Calculated properties

Calculations on Ca3MgCl8 (C2/m) with r2SCAN+rVV10 yield a mean atomic volume of 26.2 Å³ per atom.
Calculations on the C11b Hf2Cu (110) surface (d_slab = 6.6 Å) with r2SCAN+rVV10 yield a calculated band gap E_g of 0.00 eV.
Calculations on Mg2CdZnO4 (P3m1) with MACE-MPA-0 (machine-learned potential) yield a lowest ω_opt(Γ) (< 0 if imaginary) of 53.52 cm^-1.
With LDA, we obtain for the tetragonal Cu2GaBSe4 (100) surface (I-4) (d_slab = 13.3 Å) a mean nearest-neighbour (NN) spacing of 2.151 Å, a geometric slab thickness excluding atomic radii of 13.63 Å and a separation of the closest pair of atoms of 1.925 Å.
Calculations on a neutral missing Sc atom (site 3 of 3) in trigonal Sc3InAl2N6 (P3m1) (48-atom supercell, referenced to the pure elements) with PBE (remark: doubtful: it includes the strain energy of another functional's geometry) yield a defect formation enthalpy ΔH_f of 8.50 eV.
With r2SCAN, we obtain for the zinc-blende ZnTe (110) surface (d_slab = 13.1 Å) a mean nearest-neighbour (NN) spacing of 2.609 Å, a geometric slab thickness excluding atomic radii of 11.20 Å and a separation of the closest pair of atoms of 2.585 Å.
With rSCAN, we obtain for LiAg2 (P-3m1) (remark: doubtful: it includes the strain energy of another functional's geometry) a heat of formation of -0.09 eV/atom.
With PBE+D3(BJ), we obtain for neutral P on the Ga site (next to 3 As and 1 P) in monoclinic Ga2Al3P3As2 (Cm) (30-atom simulation cell) a calculated maximum gap around the Fermi energy of 0.797 eV and a calculated gap between the highest occupied and lowest unoccupied levels of 0.298 eV.